diffusion of the Si vacancy along the coincidence interface of Si-terminated CoSi2(111) with Si-terminated 3C-SiC(111) (matched at 9:13 surface cells, rotated by 13.9°, SiC strained by 1.5% and 1.5%) was studied in DFT-r2SCAN (remark: this method missed its lab check; an idealized interface), where its migration barrier in the easiest direction minus the bulk's, plus the segregation energy equals -1.06 eV.